DFT results

MnV2F6 (P42/mnm) by PBE → largest atomic moment 4.15 μB, magnetisation 0.10 T, lead of parallel spins over the best other order -38 meV per magnetic atom
CsPaF6 (R-3) by r2SCAN → density 5.13 g/cm³, energy above competing phases -3 meV/atom, cohesive energy 5.41 eV/atom
orthorhombic FeLiMnO3 (C222) by PBE+U → density 3.77 g/cm³
rhombohedral Ge2Pt4Rb (R-3m) by r2SCAN → calculated band gap 0.00 eV